Computed values

Within HSE06, the (Sc(Zr) + Vac(O)) complex in monoclinic zirconium dioxide [#14] (charge +2, spin 1/2, on the O site with 3 Zr at a mean 2.09 Å, about C1 symmetry, nucleus: Zr with 6 O at 2.03 to 2.26 Å, 3.61 Å from the atom with the most spin) (remark: the isotropic part lacks core polarization) is found to have a ⁹¹Zr anisotropic hyperfine coupling constant b (A∥ = a + 2b) of -0.29 MHz.